1. Hf3AlB4 (space group Pmmm): DFT (r2SCAN) Im ε_inter at ħω = 0.5 eV 36, Im ε_inter at ħω = 0.75 eV 30, Im ε_inter at ħω = 1 eV 31, Im ε_inter at ħω = 1.25 eV 28, Im ε_inter at ħω = 1.5 eV 22, Im ε_inter at ħω = 2 eV 18
2. YAg2Zn (space group Cmcm): DFT (r2SCAN) Im ε_inter at ħω = 0.5 eV 82, Im ε_inter at ħω = 0.75 eV 58, Im ε_inter at ħω = 1 eV 35, Im ε_inter at ħω = 1.25 eV 23, Im ε_inter at ħω = 1.5 eV 16, Im ε_inter at ħω = 2 eV 9.2
3. In3AgPt2Y2La (space group Amm2, no. 38): DFT (r2SCAN) Im ε_inter at ħω = 3 eV 13, Im ε_inter at ħω = 5 eV 6.3
4. NiCu2Al3 (space group P4/mmm): DFT (r2SCAN) Im ε_inter at ħω = 0.5 eV 37, Im ε_inter at ħω = 0.75 eV 17, Im ε_inter at ħω = 1 eV 15, Im ε_inter at ħω = 1.25 eV 20, Im ε_inter at ħω = 1.5 eV 37, Im ε_inter at ħω = 2 eV 28